crystal, theory, result
"Si(100) on Si3Ge(110) [diamond structure (100)], coincidence cell 2", r2SCAN+rVV10, W_sep 3.21 J/m^2; min. cross-interface atomic distance 2.36 Å; dipole at the interface -0.30 eV
Cu2ZnGeSe4(001) on VFeSb(100), r2SCAN+rVV10, W_sep 2.29 J/m^2; smallest cross-interface atomic separation 2.37 Å; interfacial dipole energy 0.92 eV